Computed values

* rhombohedral CaMg2Au4Ga (R-3m): DFT (r2SCAN) hyperbolic spectral bandwidth Δ(ħω) 0.00 eV, interband ε2 averaged over 800–2500 nm 45
* monoclinic Ag3InGa9 (C2/m): DFT (r2SCAN) hyperbolic spectral bandwidth Δ(ħω) 0.00 eV, interband ε2 averaged over 800–2500 nm 105
* tetragonal Ca2Au3Ga4Bi (P-4m2): DFT (r2SCAN) hyperbolic spectral bandwidth Δ(ħω) 0.00 eV, interband ε2 averaged over 800–2500 nm 45
* tetragonal CaPt3As (P4/nmm): DFT (r2SCAN) hyperbolic spectral bandwidth Δ(ħω) 0.00 eV, interband ε2 averaged over 800–2500 nm 30
* tetragonal LiEuCo4P4 (P4/mmm): DFT (r2SCAN) hyperbolic spectral bandwidth Δ(ħω) 0.00 eV, interband ε2 averaged over 800–2500 nm 29
* monoclinic La2Ni2Cu3 (C2/m): DFT (r2SCAN) hyperbolic spectral bandwidth Δ(ħω) 0.00 eV, interband ε2 averaged over 800–2500 nm 41
* rhombohedral Sc6Mo7 (R-3m): DFT (r2SCAN) hyperbolic spectral bandwidth Δ(ħω) 0.00 eV, interband ε2 averaged over 800–2500 nm 57
* orthorhombic Cu2PdSn (Pmmn): DFT (r2SCAN) hyperbolic spectral bandwidth Δ(ħω) 0.00 eV, interband ε2 averaged over 800–2500 nm 22